DFT results

B2S2O9 (space group No. 5), +1.5% biaxial strain in the (001) plane, other dimensions held by r2SCAN+rVV10 → hole eff. mass (directional harmonic avg.) 2.890 m_0
Ag3BiSe4 (space group No. 121) by DFT (r2SCAN) → E_form -0.11 eV/atom
K3Na2AuO2Te (space group No. 115), -2% biaxial strain in the (001) plane by MACE-MPA-0 (machine-learned potential) → energy relative to the unstrained structure 3.627 meV atom⁻¹, avg. in-plane stress (+ = tension) -1.096 GPa
La2PdCuGe2 (space group No. 187) by DFT (r2SCAN) → average volume per atom 22.7 Å³ per atom